La3Zn2In4 (C2/m, no. 12) by PBEsol → volume per atom 26 Å3/atom